First-principles data

nitrogen substituting for oxygen in amorphous InGaZnO4 with a low density of 5.53 g/cm³, charge -1, as a nitride ion, with N bonded to In at 2.10 Å, In at 2.13 Å, In at 2.15 Å, In at 2.22 Å; r²SCAN (remark: a learned potential made the glass); highest harmonic wavenumber of the defect's atoms, with the host held: 636 cm-1; Bader charge of that N: -1.52 e